r²SCAN gives tetragonal AlGaMgO4 (P4122) an electron effective mass of 0.36 electron masses. r2SCAN+rVV10 predicts that rhombohedral RbTbTe2 (R-3m) has an electron effective mass of 0.48 electron masses. r²SCAN predicts that HoCuW2O8 (P2/c) has an electron effective mass of 3.20 electron masses. r2SCAN+rVV10 gives GeH4 (P212121) an electron effective mass of 0.52 electron masses. r2SCAN+rVV10 predicts that cubic Ba4P4Ti (P-43n) has an electron effective mass of 1.40 electron masses. r²SCAN gives monoclinic InO5SrTa (C2/c) an electron effective mass of 0.48 electron masses. r2SCAN+U predicts that YBiCr2O8 (F222) has an electron effective mass of 7.10 electron masses. r2SCAN+U gives VP2O7 (P21/c) an electron effective mass of 34.00 electron masses. r²SCAN predicts that tetragonal P2RaZn2 (I4/mmm) has an electron effective mass of 0.28 electron masses. r²SCAN gives Ag5BiF8 (I-4) an electron effective mass of 1.90 electron masses. r²SCAN predicts that triclinic Al3LiN4Sr (P-1) has an electron effective mass of 0.60 electron masses. r²SCAN predicts that monoclinic Ba2Nb6O21Te2 (C2/m) has an electron effective mass of 1.20 electron masses.